Cu3GaS4 (I-42m) by r²SCAN -> electrons per atom (filled shells, Cu 3d) 9.6, band centre from the Fermi level (filled shells, Cu 3d) -2.39 eV, electrons per atom (filled shells, Ga 4s) 1.0, band centre from the Fermi level (filled shells, Ga 4s) -8.22 eV, electrons per atom (filled shells, Ga 4p) 1.7, electrons per atom (filled shells, S 3p) 4.8